DFT results

formula, symmetry, method, formation energy from the elements [eV atom⁻¹]
BaSr2O3, P-3m1, r2SCAN, -2.88
Cu2Al2O5, P-1, r2SCAN, -2.15